formula  symmetry  case  theory  remark  result
gallium-doped Hf$_{0.5}$Zr$_{0.5}$O$_2$ in the polar Pca2_1 phase, Ga on 6.25% of cation sites with compensating V_O on 1.56% of O sites  -  film orientation (001), biaxial strain 0%, alloy model: one Hf$_{15}$Zr$_{15}$Ga$_2$O$_{63}$ SQS, domain state: single, tensor axes: 1 = long axis, 3 = P direction from the fluorite reference  PBEsol  not checked against measurements  piezoelectric constant e33 -1.17 C/m²; piezoelectric constant e31 -1.38 C/m²; piezoelectric constant e32 -1.52 C/m²; piezoelectric constant e15 -0.23 C/m²; piezoelectric constant e24 0.91 C/m²
copper  No. 225  Bi solute atom at an Cu lattice site, coherent TB on (111),  PBEsol on r2SCAN geometries  not checked against measurements  segregation energy (on the site nearest the fault plane, negative if bound) -0.075 eV
gaseous TiCpCl⁻  -  quartet, anion of: chloro(cyclopentadienyl)titanium  B2GP-PLYP-D3(BJ)//ωB97X-D3(BJ)  the doublet is spin-contaminated, so the true gap may differ much; a ground state's spin is unsure  electronic energy of the doublet relative to the quartet 0.50 eV
bare (110)-oriented tungsten surface  -  O atom (in CO; bonded to C) of reacted tricarbonyl(2,3-dimethylbutadiene)ruthenium (split into C8H10O2Ru (on W) and CO (on W)), adsorbed at a surface density of 0.88 × 10¹⁴ per cm²  r2SCAN+rVV10  other products may be lower  bond length O-C 1.18 Å; height above the adsorbate-free surface's top heavy atom 2.8 Å
HfF$_4$ (100)  -  reaction Hf* + 4 F* + 3 C2H6(g) → Hf vacancy + HfF(C2H5)3(g) + 3 HF(g) at a top Hf atom (originally bonded to 6 F), surface area of 1.52 nm² per cell  rev-vdW-DF2//r2SCAN+rVV10  r2SCAN+rVV10 missed its lab check on which materials etch  overall reaction energy per atom removed 9.98 eV
methylated amorphous SiO$_2$ with 2.8 Si-CH$_3$/nm² and 1.4 OH/nm² (model of SiOCH)  -  reaction [C2H2O2]H* + RuO4 → [C2H2O2]ORuO2(OH)* at a full inhibitor layer of acetic acid (bound by AcOH + OH* → C2H3O2* + H2O; 0.7 per nm²), in-plane cell area 1.45 nm², pressure of the gas 10 Pa  transition-state theory on ωB97M-V//r2SCAN+rVV10  not checked against measurements; its electronic state is in doubt; one patch of a glass that a learned potential made; the slab may have a lower form; with estimated vibrations  log10 of the rate constant of the reaction from the adsorbed state in s⁻¹ (250 °C) -1.5
H atom loss from gaseous CHFI to form CFI  -  -  ωB97M-V//ωB97X-D3(BJ)  not checked against measurements  bond dissociation energy at 0 K 3.33 eV
Al2Y  Fd-3m  r2SCAN structure  PBEsol  -  ballistic conductance per area (across the (001) plane) 0.433 ×10¹⁵ S/m²; ballistic conductance per area (across the (110) plane) 0.442 ×10¹⁵ S/m²; ballistic conductance per area (across the (111) plane) 0.435 ×10¹⁵ S/m²